When the neutral sulfur self-interstitial (Sᵢ) in trigonal Ti₃SnS₈ [P3̄m1] (relative to the pure elements, supercell of 36 atoms) is calculated with PET-OMAD-S (machine-learned potential) (remark: doubtful: it includes the strain energy of another functional's geometry), the defect formation energy is 1.18 eV. When Cs2MgCdBr6 [P-3m1] is calculated with PBE, the calculated energy band gap is 3.24 eV.